Formula; System; Method; Remark; ³¹P isotropic hyperfine interaction a_iso [MHz]; ³¹P anisotropic hyperfine coupling constant b (A∥ = a + 2b) [MHz]
GaP; Pt incorporated on the Ga sublattice, charge -2, spin 1/2, about Cs symmetry, nucleus: P with 4 Ga at 2.36 to 2.38 Å, 6.03 Å from the atom with the most spin; PBEsol on HSE06 geometries; "the isotropic part lacks core polarization; in a test radical the isotropic part was over 25% off the all-electron value"; 38.7; 5.41
InP; missing P atom next to Se incorporated on the P sublattice, charge +1, spin 1/2, about C1 symmetry, nucleus: P with 4 In at 2.54 to 2.57 Å, 6.46 Å from the atom with the most spin; DD-PBE0 on HSE06 geometries; "this charge is never the stable one; the isotropic part lacks core polarization"; 134; 17.8